Cs2HgSiSe4 in I-4; DFT (LDA); formation energy: -0.79 eV/atom
CaAlF6 in Fm-3m; SevenNet-l3i5 (machine-learned potential); volume: 17.1 Å³/atom
Zn3STe2 in Imm2; DFT-HSE06; calculated band gap: 2.04 eV
Mg2Cd2ZnSe5 in Imm2; PET-MAD-S 1.6 (machine-learned potential); volume: 26.5 Å³/atom